First-principles data

With DFT-r2SCAN, we obtain for LaNi4As2 (R-3m) an unscreened free-electron (Drude) plasma energy of 3.92 eV, a smallest eigenvalue of the unscreened plasma frequency tensor of 2.25 eV, a lowest bulk plasmon energy of 15.12 eV, a solar absorptance at zero transmittance of 44 %, a light transmittance τ_v of a 10 nm layer of 32 % and a spectral width of the hyperbolic regime of 0.00 eV.

Calculations on CaY2Cu2Al7 (R-3m) with DFT-r2SCAN yield an unscreened free-electron (Drude) plasma energy of 4.11 eV, a smallest eigenvalue of the unscreened plasma frequency tensor of 3.46 eV, a lowest bulk plasmon energy of 14.39 eV, a negative of the ratio of the real to the imaginary part of the permittivity at 633 nm of 0.03, a solar absorptance at zero transmittance of 40 % and a light transmittance τ_v of a 10 nm layer of 17 %.

With DFT-r2SCAN, we obtain for Y2NiCu3 (Pmm2) an unscreened free-electron (Drude) plasma energy of 4.84 eV, a smallest eigenvalue of the unscreened plasma frequency tensor of 4.14 eV, a lowest bulk plasmon energy of 12.57 eV, a negative of the ratio of the real to the imaginary part of the permittivity at 633 nm of 0.58, a solar absorptance at zero transmittance of 33 % and a light transmittance τ_v of a 10 nm layer of 32 %.

With DFT-r2SCAN, we obtain for Mo2Fe3Ni (P63/mmc) an unscreened free-electron (Drude) plasma energy of 2.68 eV, a smallest eigenvalue of the unscreened plasma frequency tensor of 2.14 eV, a lowest bulk plasmon energy of 9.91 eV, a negative of the ratio of the real to the imaginary part of the permittivity at 633 nm of 0.08, a solar absorptance at zero transmittance of 33 % and a light transmittance τ_v of a 10 nm layer of 13 %.

Calculations on SrYPt4 (F-43m) with DFT-r2SCAN yield an unscreened free-electron (Drude) plasma energy of 4.65 eV, a lowest bulk plasmon energy of 12.17 eV, a solar absorptance at zero transmittance of 40 %, a light transmittance τ_v of a 10 nm layer of 23 % and a mean imaginary dielectric constant ε₂ due to interband transitions at wavelengths of 800 to 2500 nm of 34.

Calculations on La2PtAgZn (P21/m) with DFT-r2SCAN yield an unscreened free-electron (Drude) plasma energy of 2.71 eV, a smallest eigenvalue of the unscreened plasma frequency tensor of 2.13 eV, a lowest bulk plasmon energy of 11.71 eV, a negative of the ratio of the real to the imaginary part of the permittivity at 633 nm of 0.40, a solar absorptance at zero transmittance of 40 % and a light transmittance τ_v of a 10 nm layer of 35 %.

Calculations on BaMg5Pd2 (Immm) with DFT-r2SCAN yield an unscreened free-electron (Drude) plasma energy of 4.84 eV, a smallest eigenvalue of the unscreened plasma frequency tensor of 4.52 eV, a lowest bulk plasmon energy of 8.57 eV, a negative of the ratio of the real to the imaginary part of the permittivity at 633 nm of 1.7, a solar absorptance at zero transmittance of 23 % and a light transmittance τ_v of a 10 nm layer of 43 %.

Calculations on ZrTi2InN (P4/mmm) with DFT-r2SCAN yield an unscreened free-electron (Drude) plasma energy of 1.86 eV, a lowest bulk plasmon energy of 16.30 eV, a solar absorptance at zero transmittance of 47 %, a light transmittance τ_v of a 10 nm layer of 18 % and a mean imaginary dielectric constant ε₂ due to interband transitions at wavelengths of 800 to 2500 nm of 31.

Calculations on ScPd2Al3 (P6/mmm) with DFT-r2SCAN yield an unscreened free-electron (Drude) plasma energy of 5.08 eV, a smallest eigenvalue of the unscreened plasma frequency tensor of 4.79 eV, a lowest bulk plasmon energy of 16.64 eV, a solar absorptance at zero transmittance of 43 %, a light transmittance τ_v of a 10 nm layer of 40 % and a spectral width of the hyperbolic regime of 0.00 eV.

With DFT-r2SCAN, we obtain for Sc4CSeS2 (P2/m) an unscreened free-electron (Drude) plasma energy of 3.32 eV, a smallest eigenvalue of the unscreened plasma frequency tensor of 2.68 eV, a lowest bulk plasmon energy of 18.94 eV, a solar absorptance at zero transmittance of 61 %, a light transmittance τ_v of a 10 nm layer of 56 % and a spectral width of the hyperbolic regime of 0.23 eV.

Calculations on CaPtSn (Pnma) with DFT-r2SCAN yield an unscreened free-electron (Drude) plasma energy of 3.94 eV, a smallest eigenvalue of the unscreened plasma frequency tensor of 3.10 eV, a lowest bulk plasmon energy of 12.98 eV, a negative of the ratio of the real to the imaginary part of the permittivity at 633 nm of 0.33, a solar absorptance at zero transmittance of 43 % and a light transmittance τ_v of a 10 nm layer of 43 %.

With DFT-r2SCAN, we obtain for Ta2Ru3Ga (P4/mmm) an unscreened free-electron (Drude) plasma energy of 3.80 eV, a smallest eigenvalue of the unscreened plasma frequency tensor of 0.87 eV, a lowest bulk plasmon energy of 17.09 eV, a solar absorptance at zero transmittance of 46 %, a light transmittance τ_v of a 10 nm layer of 17 % and a spectral width of the hyperbolic regime of 0.28 eV.

Calculations on La5Cu2Au3Al15 (I4mm) with DFT-r2SCAN yield an unscreened free-electron (Drude) plasma energy of 3.99 eV, a smallest eigenvalue of the unscreened plasma frequency tensor of 3.42 eV, a lowest bulk plasmon energy of 13.43 eV, a negative of the ratio of the real to the imaginary part of the permittivity at 633 nm of 0.14, a solar absorptance at zero transmittance of 40 % and a light transmittance τ_v of a 10 nm layer of 20 %.

Calculations on Ba2LaF8 (Immm) with DFT-r2SCAN yield an unscreened free-electron (Drude) plasma energy of 0.30 eV, a smallest eigenvalue of the unscreened plasma frequency tensor of 0.19 eV, a lowest bulk plasmon energy of 0.84 eV, a width of the transparency window above the plasmon of 0.00 eV, a solar absorptance at zero transmittance of 91 % and a light transmittance τ_v of a 10 nm layer of 97 %.

Calculations on Au4ZnAl (C2/c) with DFT-r2SCAN yield an unscreened free-electron (Drude) plasma energy of 6.22 eV, a smallest eigenvalue of the unscreened plasma frequency tensor of 5.46 eV, a negative of the ratio of the real to the imaginary part of the permittivity at 633 nm of 0.86, a solar absorptance at zero transmittance of 24 %, a light transmittance τ_v of a 10 nm layer of 20 % and a spectral width of the hyperbolic regime of 0.00 eV.

With DFT-r2SCAN, we obtain for HfTi5C4 (C2/m) an unscreened free-electron (Drude) plasma energy of 2.22 eV, a smallest eigenvalue of the unscreened plasma frequency tensor of 1.77 eV, a lowest bulk plasmon energy of 21.13 eV, a solar absorptance at zero transmittance of 49 %, a light transmittance τ_v of a 10 nm layer of 31 % and a spectral width of the hyperbolic regime of 0.00 eV.

With DFT-r2SCAN, we obtain for BaLaMg2Rh (P4/mmm) an unscreened free-electron (Drude) plasma energy of 3.83 eV, a smallest eigenvalue of the unscreened plasma frequency tensor of 3.68 eV, a lowest bulk plasmon energy of 11.06 eV, a solar absorptance at zero transmittance of 50 %, a light transmittance τ_v of a 10 nm layer of 33 % and a spectral width of the hyperbolic regime of 0.00 eV.

Calculations on Y3Te4 (I4/mmm) with r2SCAN+rVV10 yield an unscreened free-electron (Drude) plasma energy of 3.30 eV, a smallest eigenvalue of the unscreened plasma frequency tensor of 2.93 eV, a lowest bulk plasmon energy of 1.16 eV, a width of the transparency window above the plasmon of 0.45 eV, a solar absorptance at zero transmittance of 67 % and a light transmittance τ_v of a 10 nm layer of 55 %.

Calculations on La8NiIr3Au4 (R-3m) with DFT-r2SCAN yield an unscreened free-electron (Drude) plasma energy of 3.36 eV, a smallest eigenvalue of the unscreened plasma frequency tensor of 3.15 eV, a lowest bulk plasmon energy of 11.16 eV, a negative of the ratio of the real to the imaginary part of the permittivity at 633 nm of 0.72, a solar absorptance at zero transmittance of 43 % and a light transmittance τ_v of a 10 nm layer of 40 %.

Calculations on PtRhTe2 (Amm2) with DFT-r2SCAN yield an unscreened free-electron (Drude) plasma energy of 4.23 eV, a smallest eigenvalue of the unscreened plasma frequency tensor of 3.35 eV, a lowest bulk plasmon energy of 18.41 eV, a solar absorptance at zero transmittance of 43 %, a light transmittance τ_v of a 10 nm layer of 27 % and a spectral width of the hyperbolic regime of 0.00 eV.

With DFT-r2SCAN, we obtain for CaAg2Au2 (I4/mmm) an unscreened free-electron (Drude) plasma energy of 5.90 eV, a smallest eigenvalue of the unscreened plasma frequency tensor of 4.77 eV, a lowest bulk plasmon energy of 7.62 eV, a negative of the ratio of the real to the imaginary part of the permittivity at 633 nm of 0.28, a solar absorptance at zero transmittance of 35 % and a light transmittance τ_v of a 10 nm layer of 34 %.

Calculations on MgOs3B4 (Cmcm) with DFT-r2SCAN yield an unscreened free-electron (Drude) plasma energy of 3.54 eV, a smallest eigenvalue of the unscreened plasma frequency tensor of 1.92 eV, a solar absorptance at zero transmittance of 55 %, a light transmittance τ_v of a 10 nm layer of 32 %, a spectral width of the hyperbolic regime of 0.37 eV and a mean imaginary dielectric constant ε₂ due to interband transitions at wavelengths of 800 to 2500 nm of 14.

With r2SCAN+rVV10, we obtain for SbSe2 (R-3m) an unscreened free-electron (Drude) plasma energy of 3.30 eV, a smallest eigenvalue of the unscreened plasma frequency tensor of 1.88 eV, a lowest bulk plasmon energy of 0.99 eV, a width of the transparency window above the plasmon of 0.07 eV, a solar absorptance at zero transmittance of 62 % and a light transmittance τ_v of a 10 nm layer of 52 %.

Calculations on SrCaLa2Ni (P4/mmm) with DFT-r2SCAN yield an unscreened free-electron (Drude) plasma energy of 2.83 eV, a smallest eigenvalue of the unscreened plasma frequency tensor of 2.75 eV, a lowest bulk plasmon energy of 9.47 eV, a negative of the ratio of the real to the imaginary part of the permittivity at 633 nm of 0.39, a solar absorptance at zero transmittance of 41 % and a light transmittance τ_v of a 10 nm layer of 33 %.

Calculations on La2Pd4Zn3Ga (P-4m2) with DFT-r2SCAN yield an unscreened free-electron (Drude) plasma energy of 4.18 eV, a smallest eigenvalue of the unscreened plasma frequency tensor of 3.10 eV, a lowest bulk plasmon energy of 11.33 eV, a negative of the ratio of the real to the imaginary part of the permittivity at 633 nm of 0.45, a solar absorptance at zero transmittance of 34 % and a light transmittance τ_v of a 10 nm layer of 33 %.

With DFT-r2SCAN, we obtain for La2Rh4GaSn3 (P-4m2) an unscreened free-electron (Drude) plasma energy of 3.71 eV, a smallest eigenvalue of the unscreened plasma frequency tensor of 2.33 eV, a lowest bulk plasmon energy of 13.02 eV, a solar absorptance at zero transmittance of 43 %, a light transmittance τ_v of a 10 nm layer of 29 % and a spectral width of the hyperbolic regime of 0.00 eV.

With DFT-r2SCAN, we obtain for ZrFeBC (P4/nmm) an unscreened free-electron (Drude) plasma energy of 2.72 eV, a smallest eigenvalue of the unscreened plasma frequency tensor of 2.09 eV, a lowest bulk plasmon energy of 20.12 eV, a solar absorptance at zero transmittance of 43 %, a light transmittance τ_v of a 10 nm layer of 22 % and a spectral width of the hyperbolic regime of 0.00 eV.

With DFT-r2SCAN, we obtain for LiCu6Al6 (Immm) an unscreened free-electron (Drude) plasma energy of 5.13 eV, a smallest eigenvalue of the unscreened plasma frequency tensor of 4.82 eV, a lowest bulk plasmon energy of 15.83 eV, a negative of the ratio of the real to the imaginary part of the permittivity at 633 nm of 0.59, a solar absorptance at zero transmittance of 30 % and a light transmittance τ_v of a 10 nm layer of 21 %.

Calculations on Rh4Sn5 (Fmmm) with DFT-r2SCAN yield an unscreened free-electron (Drude) plasma energy of 3.28 eV, a smallest eigenvalue of the unscreened plasma frequency tensor of 2.62 eV, a lowest bulk plasmon energy of 15.43 eV, a negative of the ratio of the real to the imaginary part of the permittivity at 633 nm of 0.07, a solar absorptance at zero transmittance of 42 % and a light transmittance τ_v of a 10 nm layer of 24 %.

With DFT-r2SCAN, we obtain for Ti5NbSb2 (P-4m2) an unscreened free-electron (Drude) plasma energy of 2.47 eV, a lowest bulk plasmon energy of 18.16 eV, a negative of the ratio of the real to the imaginary part of the permittivity at 633 nm of 0.08, a solar absorptance at zero transmittance of 42 %, a light transmittance τ_v of a 10 nm layer of 22 % and a spectral width of the hyperbolic regime of 0.00 eV.

With r2SCAN+rVV10, we obtain for Ba3AlO (Pm-3m) an unscreened free-electron (Drude) plasma energy of 2.81 eV, a lowest bulk plasmon energy of 6.09 eV, a solar absorptance at zero transmittance of 57 %, a light transmittance τ_v of a 10 nm layer of 46 % and a mean imaginary dielectric constant ε₂ due to interband transitions at wavelengths of 800 to 2500 nm of 11.

Calculations on Ba2MgAu3 (Fmmm) with DFT-r2SCAN yield an unscreened free-electron (Drude) plasma energy of 4.16 eV, a smallest eigenvalue of the unscreened plasma frequency tensor of 3.10 eV, a lowest bulk plasmon energy of 7.28 eV, a negative of the ratio of the real to the imaginary part of the permittivity at 633 nm of 0.66, a solar absorptance at zero transmittance of 42 % and a light transmittance τ_v of a 10 nm layer of 45 %.